Q: What does LAK on r²SCAN geometries give for a Ga atom (bonded to 4 O; 3.84 Å from the defect) at interstitial H (charge +1; as a hydroxyl; nearest metals Ga at 2.3 Å, Ga at 2.5 Å, Ga at 2.7 Å, In at 2.9 Å and In at 3.1 Å) in amorphous InGaO_x (In/Ga = 1/5) (remark: such values missed their lab check; a learned potential made the glass)?
A: The ⁷¹Ga QCC (C_Q) is 17.5 MHz.

Q: What does PBEsol on HSE06 geometries give for Ru<sub>Zr</sub> in m-zirconium oxide (charge -3, spin 1/2, about C1 symmetry, nucleus: Zr with 7 O at 1.98 to 2.30 Å, 3.65 Å from the atom with the most spin) (remark: this charge is never the stable one)?
A: The Voronoi spin population of the atom is 0.014 electrons.

Q: What does rev-vdW-DF2 give for the reaction Ru(C6H6)(chd)(g) + 31/3 O3(g) → Ru(s) + 12 CO2(g) + 7 H2O(g) (chd: 1,3-cyclohexadiene) (remark: this method missed its lab check, putting depositions too far uphill)?
A: The ΔE<sub>elec</sub> of reaction is -78.71 eV, the thermodynamic driving force as ΔG of reaction at 200 °C, each gas at 1 bar is -83.43 eV, the thermodynamic driving force as ΔG of reaction at 300 °C, each gas at 1 bar is -84.51 eV and the thermodynamic driving force as ΔG of reaction at 400 °C, each gas at 1 bar is -85.58 eV.

Q: What does PBEsol on HSE06 geometries give for the Nb<sub>Hf</sub>-Zr<sub>Hf</sub> associate in monoclinic hafnium dioxide (charge -1, spin 1, about C1 symmetry, nucleus: Nb with 7 O at 2.11 to 2.28 Å, part of the defect and with the most spin) (remark: not checked against measurements)?
A: The nuclear quadrupole coupling constant for niobium-93 is 42.6 MHz.

Q: What does PBEsol on HSE06 geometries give for Os on Si's site in alpha-quartz SiO2 (P3221) (charge +2, spin 1, about C2 symmetry, nucleus: Si with 4 O at 1.58 to 1.74 Å, 3.25 Å from the atom with the most spin, mean of 2 alike) (remark: the ground state is unsure; the isotropic part lacks core polarization)?
A: The isotropic hyperfine constant a(²⁹Si) is -8.14 MHz and the anisotropic part b of the silicon-29 hyperfine interaction (where A∥ = a + 2b) is -1.14 MHz.

Task: estimate the r²SCAN on HSE06 geometries result for P<sub>In</sub> in cubic indium(III) phosphide (F-43m) (charge +1, spin 1/2, about C3v symmetry, nucleus: In with 4 P at 2.54 to 2.61 Å, 6.44 Å from the atom with the most spin, mean of 3 alike) (remark: its structure isn't quite that of the measured centre; the isotropic part lacks core polarization; in a test radical the isotropic part was over 25% off the all-electron value).
Answer: A<sub>iso</sub>(¹¹⁵In) 99.8 MHz and anisotropic ¹¹⁵In hyperfine interaction constant b (A∥ = a + 2b) 5.09 MHz

Task: estimate the HSE06-D3(BJ)//r²SCAN+rVV10 result for the reaction N-H* + N-Ti(OiPr)3* → (N)2Ti(OiPr)2* + iPrOH (later ligand exchange; following N-H* + Ti(OiPr)4 → N-Ti(OiPr)3* + iPrOH; the grafted Ti is bonded to one NH of the surface) on β-Si<sub>3</sub>N<sub>4</sub>(0001) with respective NH<sub>2</sub> and NH surface densities of 6.0 and 6.0 nm⁻² (simulation cell of area 1.50 nm²) (remark: may be largely strain).
Answer: theoretical post-reaction bandgap of the thin slab with surface states included and any volatile product desorbed 4.17 eV, ε<sub>HOMO</sub> of the product slab relative to the vacuum level after removal of any volatile product -5.12 eV and lowest unoccupied eigenvalue of the final-state slab (E<sub>vac</sub> = 0, any gas-phase product removed) -0.95 eV

Q: What does HISS + one-dimensional multiphonon theory with HSE06 coupling give for the In<sub>Si</sub>-Te<sub>Si</sub> associate in c-silicon (total spin moment of 0 μB in the +1 charge state and 1 μB in the 0 charge state) (remark: depends on the cell's size; from an extrapolated curve; near or past the s-wave limit, so it only shows fast capture; such values missed their lab check badly, and real capture can be far faster)?
A: The σ<sub>n</sub>(T = 300 K) for direct multiphonon capture of an electron at a defect of charge +1 is 3.2e-13 cm².

Task: estimate the r²SCAN+rVV10 on r²SCAN geometries result for a single Ag atom inserted into an amorphous SiN:H network with 20 at.% H (charge +2, Fermi level at the gap centre, ⟨lowest-energy site⟩ averaged over the simulation cells) (remark: not checked against measurements; the glass is a bond-switching model; charge or spin leaves the guest in some cells; the glass settled further in some cells; the guest binds to a flaw of the glass in some cells).
Answer: formation energy in the Ag-rich limit (bulk Ag reference) 4.01 eV and solution energy with a gas-phase Ag atom as reference 0.84 eV

Task: estimate the r²SCAN molecular dynamics result for the recoil ejection of InF from the surface of clean amorphous InGaZnO<sub>4</sub> after addition of HF at 3.4 nm⁻² (centre-of-mass kick of 13.99 eV on InF along the outward normal, anchored by 4 In-O bonds, In 1.92 Å under the highest atom, 1.16 nm² cell, 0 K, one trajectory, fragment defined as the kicked atoms plus attached ligands, excluding any that came off) (remark: a learned potential made the glass).
Answer: peak force opposing the fragment's departure 4.47 eV/Å and vertical rise of the escaping fragment at the force maximum 2.26 Å

Q: What does DD-r²SCAN give for Co<sub>La</sub> in hexagonal lanthanum(III) oxide (P-3m1) (total magnetization (μB): 3 for q = -1, 2 for q = -2, metastable minimum for q = -1) (remark: it has rearranged away from the named sites)?
A: The configuration coordinate displacement ΔQ for the -1/-2 transition is 9.52 amu^½ Å and the ΔR<sub>max</sub> between charge states -1 and -2 is 1.07 Å.

Task: estimate the HSE06 on r²SCAN geometries result for a Zn atom (bonded to 4 O at 1.90 to 2.00 Å) in amorphous In-Ga-Zn oxide (In:Ga:Zn = 1:4:1) (defect-free, quenched sample 5) (remark: such values missed their lab check; a learned potential made the glass).
Answer: ⁶⁷Zn quadrupole coupling constant (C_Q) -13.8 MHz